Formula	Case	Functional	Effective coordination number of zinc	Mean bond distance of Zn to its bonded neighbours [angstrom]	Effective coordination number of hafnium	Mean bond distance of Hf to its bonded neighbours [angstrom]	Effective coordination number of zirconium	Mean bond distance of Zr to its bonded neighbours [angstrom]
antipolar orthorhombic (Pbca) Hf0.5Zr0.5O2 with Zn on 6.25% of the cation sites and W on 6.25% of the cation sites	stress-free, one quasi-random Hf14Zr14Zn2W2O64 cell	r2SCAN+rVV10	5.9	2.149	6.8	2.130	6.7	2.141